Calculated properties

crystal & space group & system & theory & remark & result \\
\hline
hexagonal ZrCu2Ga & P6_3/mmc & - & DFT (r2SCAN) & - & density of states within about 0.2 eV of the Fermi level 0.419 states/eV per atom \\
rhombohedral InAl3P2As2 & R3m & point defect Si_P (next to 1 Al and 3 In), sublattice concentration 1/8 & DFT-LDA & doubtful: the moment doesn't fit the electron count, so bands are partly filled on this k-mesh & net spin moment of the cell 0.556 μB; largest spin moment on one atom 0.076 μB \\
monoclinic BaPt2Sb2 & C2/m & point defect V_Pt× (next to 1 Pt and 4 Sb), 40-atom supercell, referenced to the pure elements & r²SCAN+SOC & doubtful: it includes the strain energy of another functional's geometry & defect formation energy 0.37 eV \\
ScMn2Al5 & I4/mmm & (100) surface, 3.9 Å film & DFT (r2SCAN) & - & surface energy 1.57 J/m² \\
monoclinic La3Pd4Zn4 & C2/m & point defect Pt_Pd (next to 3 La and 6 Zn), sublattice concentration 1/12 & DFT (r2SCAN) & - & density of states within about 0.4 eV of the Fermi level 0.518 states/eV per atom \\
orthorhombic Ag14GaSn & Amm2 & point defect V_Ag× (site 6 of 7), 32-atom supercell, referenced to the pure elements & PET-OMat-S (machine-learned potential) & - & defect formation energy 0.36 eV \\
RhZn & - & (110)-cut slab, ≈10 Å thick, Rh → Ag substitution at the outermost Rh sites & DFT (r2SCAN) & - & density of states within about 0.2 eV of the Fermi level 0.410 states/eV per atom \\
BaAlInPo4 & I222 & - & BEEF-vdW & - & mean electron mass 0.24 electron masses \\
Ni2HfGe2 & I4/mmm & (100) surface, 3.8 Å film & HISS & - & work function 4.61 eV \\
monoclinic InNbO4(010) & P2/c & 17.4-Å-thick slab & hybrid DFT (HSE06) & - & ionization potential 7.96 eV \\
ThPd2Ge2 & - & (100) film, about 8 Å thick, with Sn for the outermost Ge & SG4 & - & theoretical band gap 0.00 eV \\
monoclinic TaNbAl2F10 & C2/m & - & DFT (r2SCAN) & - & mean distance from Nb to its 6 nearest neighbours 2.209 Å; mean distance from Ta to its 6 nearest neighbours 2.193 Å \\
cubic RbKNaSb(110) & F-43m & 14.4-Å-thick slab & TASK & - & ionization potential 1.73 eV \\
monoclinic Pb3S2Se & C2/c & - & GAM & doubtful & mean electron mass 0.18 electron masses \\
L12 Fe3Ge & - & point defect Zn_Ge, 25% Zn-doped & LAK & - & density of states within about 0.4 eV of the Fermi level 0.433 states/eV per atom; spin polarisation near the Fermi level -27.95 %; net spin moment of the cell 30.85 μB; largest spin moment on one atom 2.731 μB \\
orthorhombic Co5Al3 & Cmmm & - & SOGGA11 & doubtful: it includes the strain energy of another functional's geometry & energy of formation -0.35 eV per atom \\
ThRhSb & F-43m & (110) surface, 4.7 Å film & TASK & - & electron affinity 2.11 eV \\
GdLa2O3 & - & (10-10)-cut slab, ≈9-Å-thick layer with the outermost La substituted by Lu, indices in the ordered crystal's lattice basis & hybrid DFT (HSE06) & - & net moment 1.23 μB per atom \\
tetragonal NiAlNO & P4/nmm & - & DFT (r2SCAN) & - & elastic constant C33 152.6 GPa; elastic constant C44 33.18 GPa; Poisson's ratio (Hill average) 0.372; longitudinal speed of sound in a polycrystal 7.170 km/s; transverse speed of sound in a polycrystal 3.233 km/s; elastic Debye temperature 497.9 K \\
orthorhombic Ba3SiI2(010) & Fddd & 6.9-Å-thick slab & PET-OMAD-S (machine-learned potential) & - & surface energy 0.23 J/m² \\
orthorhombic IrGaGe2 & Cmcm & - & DFT (PBEsol) & - & volume 16.4 Å³ per atom \\
cubic Mn2FeSn(110) & F-43m & 8.4-Å-thick slab & DFT (r2SCAN) & - & surface energy 0.82 J/m² \\
hexagonal GaTe & - & point defect S_Te, sublattice concentration 1/16 & HSE06+D3(BJ) & doubtful: it includes the strain energy of another functional's geometry & substitution energy -0.54 eV \\
PtInF6 & P-1 & - & DFT (PBEsol) & - & lattice constant a 5.225 Å; lattice constant b 5.241 Å; lattice constant c 5.627 Å \\
monoclinic KHTeOF4 & P2_1 & point defect V_F× (site 3 of 4), supercell of 32 atoms & DFT (PBEsol) & doubtful: two programs disagree under PBEsol & largest spin moment on one atom 0.161 μB \\
Hf2SnSe6 & - & two-dimensional (2D) nanosheet & hybrid DFT (HSE06) & - & electron affinity 5.51 eV \\
tetragonal GeSe2 & I-42d & point defect In_Ge, sublattice concentration 1/16 & DFT (r2SCAN) & - & substitution energy 0.26 eV \\
trigonal GaAl2N2P & P3m1 & - & DFT (r2SCAN) & - & lattice constant a 3.355 Å; lattice constant c 16.64 Å \\
monoclinic Ga20SnP15Sb6 & Cm & - & r²SCAN+rVV10 & doubtful & largest spin moment on one atom 0.040 μB \\
rhombohedral Mg4IrCu2(0001) & R-3m & 7.0-Å-thick slab & TASK & - & density of states within about 0.2 eV of the Fermi level 0.570 states/eV per atom \\
tetragonal Zn2SeTe(110) & I-42d & 10.4-Å-thick slab & N12-SX & - & electron affinity 3.11 eV \\
In2Al3As3Sb2 & Imm2 & neutral As vacancy (site 1 of 3), 50-atom cell, from the pure elements & DFT (PBEsol) & - & defect formation energy 2.50 eV \\